Computed values

* (2×1)-O/Mo(110) with 1/2 ML of O at 3-fold sites, reaction HfCl4 → HfCl3* + Cl* (dissociative adsorption), 1.12 nm² supercell: rev-vdW-DF2//r²SCAN+rVV10 (remark: not checked against measurements) energy of reaction from isolated reactants to product, at the best site identified -2.55 eV
* cyclo[C(CH(CH₃)₂)CHCC(CH₃)(O)CHCH](ads) + O(ads) → cyclo[C(CH(CH₂)(CH₃))CHCC(CH₃)(O)CHCH](ads) + OH(ads) on Ru(10-15): optB88-vdW//rev-vdW-DF2 (remark: not checked against measurements) reaction energy relative to isolated adsorbed species, without coadsorbate interactions 0.03 eV